First-principles data

[HSE06@PBE] lead cadmium sulfide (PbCdS₂) (P3m1, no. 156): calculated minimum vertical band gap = 2.507 eV
[PBEsol] indium aluminum phosphide (InAl₂P₃) (Imm2, no. 44): calculated minimum vertical band gap = 1.547 eV
[PBE+D3(BJ)] AsGaSe₂Te (R3m, no. 160), fixed SbGaSe₂Te cell: calculated minimum vertical band gap = 0.372 eV
[r2SCAN] cubic double perovskite AgBa₂O₆I, P = 12 GPa (remark: doubtful: the gap is so narrow that the bands may be crossed or inverted): calculated minimum vertical band gap = 0.026 eV
[WC] trigonal Te, uniaxial [11̄00] strain of +2.25% (remark: doubtful: the gap is so narrow that the bands may be crossed or inverted): calculated minimum vertical band gap = 0.070 eV [expt.: unstrained Te (hexagonal, P3121): band gap 0.33 eV]
[r2SCAN] HfSi2N4 (Cc), -3.6% uniaxial strain along [100]: calculated minimum vertical band gap = 2.534 eV
[r2SCAN0] Cs2SiS4 (C2/m), on the lattice of Cs2SiSe4: calculated minimum vertical band gap = 4.859 eV
[MS2] MgLaYO4 (I4mm), at 4 GPa: calculated minimum vertical band gap = 3.050 eV